Simulation summary

Q: What does r2SCAN+rVV10//rev-vdW-DF2 give for cyclo[C(CH2CH3)(O)CHCHCHCH]* + O* → cyclo[C(CH2CH3)(O)CCHCHCH]* + OH* on Ru(10-15) (remark: not checked against measurements)?
A: The reaction energy (each species adsorbed separately) is 0.25 eV.

Q: What does r2SCAN molecular dynamics give for one impact of a neutral 25 eV Ar atom on p(2×2)-reconstructed Si(100) (initially bare, buckled dimers) after an uptake of 13.5 F atoms nm⁻² (incident along the normal, aimed at a point 0.1 Å from the highest Si atom, on a line that passes 1.30 Å from F 0.8 Å above the top and 1.50 Å from F 0.6 Å above the top, slab at 0 K, depths below the host's highest atom, negative above it) (remark: one trajectory, not a mean)?
A: The depth of the projectile (at 60 fs) is -1.78 Å, the depth of the projectile (at 81.4 fs) is -2.38 Å, the depth of the projectile (at 102.4 fs) is -3.01 Å and the depth of the projectile (at 123.1 fs) is -3.63 Å.

Task: estimate the optB88-vdW//rev-vdW-DF2 result for the reaction NH2* → NH* + H* on Mo(321) (remark: not checked against measurements).
Answer: reaction energy (each species adsorbed separately) -0.38 eV

Q: What does r²SCAN give for interstitial Sn (Sn_{i}) diffusion in titanium disilicide [Fddd] (a is the shortest and c the longest lattice vector) (remark: not checked against measurements)?
A: The migration barrier (along [10-1]) is 1.74 eV, the migration barrier (in all three dimensions) is 1.89 eV, the solution energy at the highest saddle (against bulk Sn) is 5.29 eV, the energy of the true interstitial above the lowest form, where it takes a host atom's site is 3.22 eV and the migration barrier as a true interstitial, never resting on a host atom's site is 2.32 eV.

Q: What does ωB97M-V//PBE0-D3(BJ) give for the gas-phase reaction Al(OiPr)3 → AlH(OiPr)2 + Me2CO (remark: not checked against measurements; the saddle lies below the separated products)?
A: The activation enthalpy at 298 K (one step) is 143.6 kJ/mol, the Gibbs energy of activation at 298 K and 1 bar (one step) is 138 kJ/mol, the Gibbs energy of activation at 500 K and 1 bar (one step) is 133 kJ/mol and the Gibbs energy of activation at 700 K and 1 bar (one step) is 128 kJ/mol.

Task: estimate the ωB97M-V/SMD//B3LYP-D4 result for silicon–oxygen bond rupture in a cluster model of P2O5–SiO2 glass, Si(OH)3-OPO(OH)2, through acid hydrolysis with the H3O⁺ ion in aqueous media (associative pathway, 3 additional explicit waters, etchant concentration 1 mol/L) (remark: this method missed its lab check; probably too high, as the hydronium must stay beside the bond).
Answer: electronic energy of the product complex relative to the separated reactants -57.2 kJ/mol

Q: What does r²SCAN give for a Zn atom (bonded to 4 O; 2.22 Å from the defect) at interstitial H (charge -1; as a hydroxyl; nearest metals Zn at 2.2 Å, In at 2.5 Å, In at 2.6 Å, Ga at 2.7 Å and Zn at 2.7 Å) in amorphous In-Ga-Zn oxide (In:Ga:Zn = 2:2:1) (remark: not checked against measurements; a learned potential made the glass; metals trap two of the electrons, and in HSE06 such forms are almost never as stable as charge +1; includes a lasting rearrangement of the glass; without the cell's charged background, about 0.2 eV higher per unit of positive charge; with the core hole its sign may differ)?
A: The initial-state Zn 1s binding-energy shift (relative to its element's mean in the defect-free film) is 0.13 eV and the initial-state Zn 1s binding-energy shift (relative to the same atom without the defect) is 0.53 eV.

Q: What does HSE06 give for a H dopant on a C site (H_{C}) in boron carbide [Cm] (Wyckoff 2a site, 4-fold coordinated by B, mean neighbour distance 1.56 Å) (remark: this method missed its lab check)?
A: The highest stable charge is 1 e and the lowest stable charge is -1 e.

Task: estimate the RPBE//rev-vdW-DF2 result for the reaction CH3CH2CH3* → CH3CH2CH2* + H* on Al/Ir-terminated IrAl(110).
Answer: energy of the transition state relative to the gas-phase reactant 1.00 eV

Task: estimate the r2SCAN+rVV10//rev-vdW-DF2 result for NO overlayer on Ir(211) (slab cell with a surface area of 1.09 nm²).
Answer: mean adsorption energy per adsorbate (negative if bound) (12.8 per nm²) -2.05 eV, mean adsorption energy per adsorbate (negative if bound) (13.7 per nm²) -1.93 eV, mean adsorption energy per adsorbate (negative if bound) (14.6 per nm²) -1.82 eV and mean adsorption energy per adsorbate (negative if bound) (16.4 per nm²) -1.64 eV

Q: What does r²SCAN give for the hcp Ru(0001) / 3 atomic planes of N-terminated rock-salt TiN(111) / hcp Ru(0001) junction (listed from the bottom up, matched at 9:7:9 surface cells, strained by up to 1.6%, each crystal's close-packed rows turned from the last one's by 19° then 19°) (remark: an idealized interface)?
A: The interlayer spacing (between the TiN and the upper Ru) is 1.64 Å, the shortest N-Ru distance (between the TiN and the upper Ru) is 1.97 Å and the shortest Ti-Ru distance (between the TiN and the upper Ru) is 2.78 Å.

Task: estimate the r²SCAN result for a Ga atom (bonded to 4 O; to 5 O without the defect; 2.21 Å from the defect) at an O vacancy holding one H (charge -1; as H on metal; the missing O was bonded to 1 In and 3 Ga; nearest metals In at 2.0 Å, Ga at 2.1 Å, Ga at 2.2 Å, Ga at 2.4 Å and Ga at 3.2 Å) in amorphous In-Ga-O with In:Ga = 1:2 (remark: not checked against measurements; a learned potential made the glass; metals trap two of the electrons, and in HSE06 such forms are almost never as stable as charge +1; without the cell's charged background, about 0.2 eV higher per unit of positive charge; with the core hole its sign may differ).
Answer: initial-state Ga 1s binding-energy shift (relative to its element's mean in the defect-free film) 0.63 eV and initial-state Ga 1s binding-energy shift (relative to the same atom without the defect) 0.26 eV